[transition-state theory on rev-vdW-DF2//r²SCAN+rVV10] a-HfO2 (6.7 OH/nm²), reaction HfCp(NMe2)3 → HfCp(NMe2)3* (between the inhibitors; HfCp(NMe2)3 = (cyclopentadienyl)tris(dimethylamido)hafnium) at a full inhibitor layer of 1,3-dimethylimidazol-2-ylidene (bound by IMe + H* → C5H9N2*; 0.8 per nm²), 1.19 nm² cell, gas at 10 Pa (remark: not checked against measurements; from a constrained structure, not a true saddle; one patch of a glass that a learned potential made; the product can fall back, so it assumes a further step that takes 1 s; the top may be a constrained point on the way into the layer; with estimated vibrations): log10 of the net rate per site in s⁻¹, ignoring competing reactions (150 °C) = -1.8, log10 of the net rate per site in s⁻¹, ignoring competing reactions (250 °C) = -5.1, log10 of the net rate per site in s⁻¹, ignoring competing reactions (350 °C) = -7.4